Calculated properties

PBE+D3(BJ) predicts that a two-dimensional crystal of monoclinic SnTiS4 (C2/m, no. 12) (1-layer) has a formation energy of -0.8 eV per atom. DFT-PBEsol predicts that orthorhombic K2SiO3 (potassium metasilicate) (Cmcm, no. 63) has a formation energy of -2.3 eV per atom. Measurements on K2SiO3 (phase not stated) find a formation enthalpy of -1548.1 kJ/mol (single crystal, 298.15 K, HF solution calorimetry). DFT (LDA) gives a two-dimensional crystal of hexagonal BAs (boron arsenide) (P63/mmc, no. 194) (1-layer) a formation energy of 0.5 eV per atom. PET-OMat-S+D3(BJ) (machine-learned potential) predicts that monoclinic ZnBeHgCdS4 (Cm, no. 8) has a formation energy of -0.6 eV per atom. SevenNet-0 (machine-learned potential) predicts that Ag2NiSn (P4/nmm) (remark: doubtful: it relaxed to a cell whose proportions differ from the given one's by over 8%) has a formation energy of -0.1 eV per atom. PBE+D3 gives alpha-cristobalite SiO2 (P41212) a formation energy of -2.7 eV per atom. In the lab, it shows a formation enthalpy of -907.8 kJ/mol (alpha cristobalite, 298 K). RPBE predicts that tetragonal AgLiCl2 (P4/mmm, no. 123) (remark: doubtful: it includes the strain energy of another functional's geometry) has a formation energy of -1.0 eV per atom. DFT-PBE gives Cu2Al3 (P-3m1) a formation energy of -0.2 eV per atom. DFT-r2SCAN predicts that orthorhombic In3Sc2Y2N7 (Imm2, no. 44) has a formation energy of -1.1 eV per atom. DFT-r2SCAN predicts that orthorhombic ZnMgSr4N4 (Cmmm, no. 65) has a formation energy of -0.7 eV per atom. DFT-r2SCAN gives 2H-SiC (P63mc) a formation energy of -0.4 eV per atom. Experimentally, SiC (phase not stated) has a formation enthalpy of -62.76 kJ/mol (298 K). DFT-r2SCAN gives a two-dimensional crystal of In2TeS a formation energy of -0.6 eV per atom. DFT-r2SCAN gives hexagonal La2O3 (P-3m1) a formation energy of -3.8 eV per atom. As measured, La2O3 (P-3m1) has a formation enthalpy of -3.879 eV/atom. DFT-r2SCAN gives Cu2O (Pn-3m) (remark: doubtful) a formation energy of -0.5 eV per atom. Experimentally, it has a formation enthalpy of -168.6 kJ/mol, or -0.5825 eV/atom (cubic). DFT-r2SCAN predicts that rhombohedral Si7C3Ge4 (R3m, no. 160) (remark: doubtful: it includes the strain energy of another functional's geometry) has a formation energy of 0.4 eV per atom. MACE-MPA-0+D3(BJ) (machine-learned potential) gives a two-dimensional crystal of trigonal AlScSe3 (P3m1, no. 156) (1-layer) a formation energy of -1.2 eV per atom. DFT-PBEsol gives Al2GaP2As (P3m1) a formation energy of -0.5 eV per atom. DFT-PBE predicts that orthorhombic Mo2NbTi (Imm2, no. 44) (remark: doubtful: it includes the strain energy of another functional's geometry) has a formation energy of -0.1 eV per atom. DFT-PBEsol predicts that orthorhombic SiCO4 (C2221, no. 20) has a formation energy of -1.9 eV per atom. DFT-PBE predicts that rhombohedral Sn2Pb3S4Se (R3m, no. 160) has a formation energy of -0.5 eV per atom. PW91 gives a two-dimensional crystal of Pt2Hf2Se7S (remark: doubtful: it includes the strain energy of another functional's geometry) a formation energy of -0.8 eV per atom. PET-OMAD-S (machine-learned potential) predicts that monoclinic GaInN2 (Cm, no. 8) has a formation energy of -0.3 eV per atom. DFT-r2SCAN predicts that monoclinic ZrSe2 (zirconium diselenide) (P21/c, no. 14) (remark: doubtful: it includes the strain energy of another functional's geometry) has a formation energy of -1.5 eV per atom. DFT-PBE gives Ta5NbB4 (P4/m) a formation energy of -0.7 eV per atom.